Simulation summary

According to PBE+D3(BJ), an atomically thin sheet of Pt₃SSe₂Te₃ [P3m1] (1 layer) has an E_f of -0.28 eV atom⁻¹.

At the SevenNet-0 (machine-learned potential) level, chalcopyrite AgGaSe₂ shows an E_f of -0.46 eV atom⁻¹. In the lab, it shows a formation enthalpy of -239.4 kJ/mol (298 K, EMF).

According to rev-vdW-DF2, an atomically thin sheet of PbS₂SeSn has an E_f of -0.37 eV atom⁻¹.

At the SCAN level, MgO₄Zn₃ [Amm2] shows an E_f of -1.95 eV atom⁻¹.

According to PET-MAD-S 1.6 (machine-learned potential), AlF₈GaNa₂ [Amm2] has an E_f of -3.30 eV atom⁻¹.

According to DFT (PBEsol), Al₂B₄NP₅ [C222] has an E_f of -0.16 eV atom⁻¹.

According to LAK, BiGeSbTe₄ [R3m] (remark: doubtful: it includes the strain energy of another functional's geometry) has an E_f of -0.02 eV atom⁻¹.

At the DFT (PBEsol) level, a sheet of MoSTe shows an E_f of -0.60 eV atom⁻¹.